Simulation summary

Si–O bond breaking mediated by two HF in the SiO2 model compound Si(OH)2F-OSi(OH)3 in water, 3 further explicit waters, etchant at 1 mol/L, its parts already together, an alternative to the lowest path found, associative path
functional: r²SCAN-D4/SMD//B3LYP-D4
remark: this method missed its lab check
maximum Gibbs energy rise from the reactants or any minimum to a later transition state at 25 °C: 37.5 kJ/mol

hydrolytic cleavage of the silicon–germanium bond of the SiGe model compound Si(GeH3)(OH)2-GeH3 facilitated by aqueous NH3, 3 further explicit waters, etchant at 1 mol/L, an alternative to the lowest path found, associative path
functional: r²SCAN-D4/SMD//B3LYP-D4
remark: this method missed its lab check; ωB97M-V's barriers for Ge and SiGe are far above those from measured etch rates
maximum Gibbs energy rise from the reactants or any minimum to a later transition state at 25 °C: 51.7 kJ/mol

water-induced Si–Ge bond scission in aqueous SiH(OH)2-GeH3 (a molecular model of SiGe), 3 further explicit waters, in pure water, associative path
functional: r²SCAN-D4/SMD//B3LYP-D4
remark: this method missed its lab check; a lower path may exist; ωB97M-V's barriers for Ge and SiGe are far above those from measured etch rates
maximum Gibbs energy rise from the reactants or any minimum to a later transition state at 25 °C: 70.2 kJ/mol
per-bond log10 TST rate (rate in s⁻¹) in water alone at T = 25 °C: 0.5

Si–N bond cleavage by HF together with H3O⁺ in the silicon nitride cluster model Si(OH)3-NHSiF3 in aqueous solution, 3 further explicit waters, etchant at 1 mol/L, its parts already together, an alternative to the lowest path found, associative path
functional: ωB97M-V/C-PCM//B3LYP-D4
remark: this method missed its lab check; ωB97M-V's Si-N barriers are far below those from measured etch rates
maximum Gibbs energy rise from the reactants or any minimum to a later transition state at 25 °C: 70.1 kJ/mol

aqueous cleavage of the Si-Si bond of SiH-Si under the dimer of a nine-atom cage cut from Si(100) and capped with H (a cluster model of silicon) by F⁻, 3 further explicit waters, etchant at 1 mol/L, direct path with no adduct
functional: PBE0-D3(BJ)/SMD//B3LYP-D4
remark: this method missed its lab check
maximum Gibbs energy rise from the reactants or any minimum to a later transition state at 25 °C: 122.6 kJ/mol
log10(k_Eyring/s⁻¹) per bond at 25 °C with 1 mol/L etchant: -8.7

Si–N bond scission by water in the aqueous phase for silicon oxynitride modeled as the Si(OSiH3)3-NHSiH3 cluster, 3 further explicit waters, in pure water, an alternative to the lowest path found, associative path
functional: r²SCAN-D4/SMD//B3LYP-D4
remark: this method missed its lab check; ωB97M-V's Si-N barriers are far below those from measured etch rates
maximum Gibbs energy rise from the reactants or any minimum to a later transition state at 25 °C: 72.5 kJ/mol

cleavage by aqueous HF of the Zr–N bond in a Zr(OH)3-NH2 cluster modeling the oxidized surface of zirconium nitride, 3 further explicit waters, etchant at 1 mol/L, a path on which the metal first binds the new group
functional: DLPNO-CCSD(T)/CBS//B3LYP-D4 plus ωB97M-V/SMD solvation
remark: this method missed its lab check; the metal has fewer neighbors than in many solids, so may react far more easily than its film; the metal may hold too few waters; ωB97M-V's barriers on metals are below measured ones
maximum Gibbs energy rise from the reactants or any minimum to a later transition state at 25 °C: 52.2 kJ/mol
log10(k_Eyring/s⁻¹) per bond at 25 °C with 1 mol/L etchant: 3.6

the aqueous cleavage of the Si-C bond of Si(OH)3-C2H5 (a cluster model of a low-k film, as made or after a plasma) by water, 3 further explicit waters, in pure water, an alternative to the lowest path found, direct path with no adduct
functional: LC-ωPBE-D3(BJ)/SMD//B3LYP-D4
remark: this method missed its lab check
maximum Gibbs energy rise from the reactants or any minimum to a later transition state at 25 °C: 206.4 kJ/mol

the aqueous cleavage of the Si-N bond of Si(OH)3-NHBH2 (a cluster model of SiBN) by F⁻, 3 further explicit waters, etchant at 1 mol/L, associative path
functional: LC-ωPBE-D3(BJ)/SMD//B3LYP-D4
remark: this method missed its lab check; ωB97M-V's Si-N barriers are far below those from measured etch rates
maximum Gibbs energy rise from the reactants or any minimum to a later transition state at 25 °C: 111.2 kJ/mol
log10(k_Eyring/s⁻¹) per bond at 25 °C with 1 mol/L etchant: -6.7

aqueous oxidation of the Si-Si bond of Si(OH)F-Si on an edge of a ten-atom cage cut from silicon and capped with H, as on a (100) face (a cluster model of silicon) by peracetic acid, 3 further explicit waters, etchant at 1 mol/L, multistep oxidation
functional: LC-ωPBE-D3(BJ)/SMD//B3LYP-D4
remark: this method missed its lab check
maximum Gibbs energy rise from the reactants or any minimum to a later transition state at 25 °C: 84.6 kJ/mol
log10(k_Eyring/s⁻¹) per bond at 25 °C with 1 mol/L etchant: -2.0

water-induced Hf–O bond scission in aqueous Hf(OH)2F-OHf(OH)3 (a molecular model of HfO2), 3 further explicit waters, in pure water, hydrolysis
functional: PBE0-D3(BJ)/SMD//B3LYP-D4
remark: this method missed its lab check; the metal has fewer neighbors than in many solids, so may react far more easily than its film; the metal may hold too few waters; ωB97M-V's barriers on metals are below measured ones; forms with a further bridge, which can be much lower, were left out
maximum Gibbs energy rise from the reactants or any minimum to a later transition state at 25 °C: 51.0 kJ/mol
per-bond log10 TST rate (rate in s⁻¹) in water alone at T = 25 °C: 3.9

the aqueous cleavage of the Ge-H bond of GeH(SiH3)(OH)-H (a cluster model of SiGe) by HF, 3 further explicit waters, etchant at 1 mol/L, an alternative to the lowest path found, direct path with no adduct
functional: ωB97M-V/C-PCM//B3LYP-D4
remark: this method missed its lab check; ωB97M-V's barriers for Ge and SiGe are far above those from measured etch rates
maximum Gibbs energy rise from the reactants or any minimum to a later transition state at 25 °C: 130.5 kJ/mol

reaction of liquid water with Si(GeH3)(OH)2-H (a cluster model of SiGe) that breaks the Si-H bond, 3 further explicit waters, in pure water, an alternative to the lowest path found, associative path
functional: ωB97M-V/C-PCM//B3LYP-D4
remark: this method missed its lab check
maximum Gibbs energy rise from the reactants or any minimum to a later transition state at 25 °C: 110.1 kJ/mol

the aqueous cleavage of the Si-H bond of Si(BH3⁻)(SiH3)(OH)-H (a cluster model of silicon with boron) by water, 3 further explicit waters, in pure water, an alternative to the lowest path found, dissociative path
functional: LC-ωPBE-D3(BJ)/SMD//B3LYP-D4
remark: this method missed its lab check; rough, as a constrained structure stands in for a saddle
maximum Gibbs energy rise from the reactants or any minimum to a later transition state at 25 °C: 155.7 kJ/mol

the aqueous oxidation of the Ge-H bond of GeH3-H by HO2⁻, 3 further explicit waters, etchant at 1 mol/L, one-step oxidation
functional: ωB97M-V/C-PCM//B3LYP-D4
remark: this method missed its lab check; probably too high, as this functional overestimates saddles with a long O-O bond; ωB97M-V's barriers for Ge and SiGe are far above those from measured etch rates
maximum Gibbs energy rise from the reactants or any minimum to a later transition state at 25 °C: 146.9 kJ/mol
log10(k_Eyring/s⁻¹) per bond at 25 °C with 1 mol/L etchant: -12.9

splitting of the silicon–hydrogen bond of Si(GeH3)F2–H (a cluster mimicking SiGe) by the OH⁻ anion in water, 3 further explicit waters, etchant at 1 mol/L, an alternative to the lowest path found, associative path
functional: PBE0-D3(BJ)/SMD//B3LYP-D4
remark: this method missed its lab check; rough, as a constrained structure stands in for a saddle
maximum Gibbs energy rise from the reactants or any minimum to a later transition state at 25 °C: 72.7 kJ/mol